{"formula": "SrHCl", "sg": "P63/mmc", "xc": "HSE03", "theoretical bandgap [eV]": 4.56}
{"formula": "Sc3Ga2AlN6", "sg": "Cm, No. 8", "case": "P = 4 GPa", "xc": "r²SCAN", "theoretical bandgap [eV]": 2.51}
{"formula": "AuAg2In", "sg": "P-6m2", "xc": "GGA-PBEsol", "theoretical bandgap [eV]": 0.00}
{"formula": "SnWS3Se", "sg": "P3m1, No. 156", "xc": "HSE", "remark": "doubtful: the step to a band edge, which was taken from another method's bands, may not hold here", "theoretical bandgap [eV]": 0.34}
{"formula": "Na3H6NbO7", "sg": "R3, No. 146", "xc": "PBE0", "theoretical bandgap [eV]": 6.82}
{"formula": "BiSbTe2", "sg": "P3m1, No. 156", "case": "(0001)-plane biaxial strain: -1.2%", "xc": "PBE0@PBE", "remark": "doubtful: the step to a band edge, which was taken from another method's bands, may not hold here", "theoretical bandgap [eV]": 0.50}
{"formula": "B2 IrAl", "sg": "Pm-3m, No. 221", "case": "P = 1.5 GPa", "xc": "r²SCAN", "theoretical bandgap [eV]": 0.00}
{"formula": "Ti3Mo3Al2C4", "sg": "P3m1, No. 156", "xc": "GGA-PBE", "theoretical bandgap [eV]": 0.00}
{"formula": "MgY4ScOs2", "sg": "R-3m, No. 166", "case": "P = 3 GPa", "xc": "GGA-PBE", "theoretical bandgap [eV]": 0.00}
{"formula": "TiTaC2", "sg": "P4/mmm, No. 123", "xc": "LDA+SOC", "theoretical bandgap [eV]": 0.00}
{"formula": "CsAlO2", "sg": "Fd-3m", "xc": "GGA-PBEsol", "theoretical bandgap [eV]": 4.37}
{"formula": "Pb2ZrSnO6", "sg": "Amm2, No. 38", "xc": "HSE06@PBE", "theoretical bandgap [eV]": 3.39}
{"formula": "PdPtS2", "sg": "Pmm2, No. 25", "xc": "GGA-PBE", "theoretical bandgap [eV]": 0.00}
{"formula": "ordered Cd0.5Zn0.5S", "sg": "P6_3mc, No. 186", "xc": "GLLB-SC", "theoretical bandgap [eV]": 2.52}
{"formula": "Cd2ZnSeTe2", "sg": "Imm2, No. 44", "case": "+6.75% [010]/[001] shear strain", "xc": "HSE06@PBE", "theoretical bandgap [eV]": 1.44}
{"formula": "Sr2Ag5Cd5", "sg": "P-6m2, No. 187", "xc": "GGA-PBE", "theoretical bandgap [eV]": 0.00}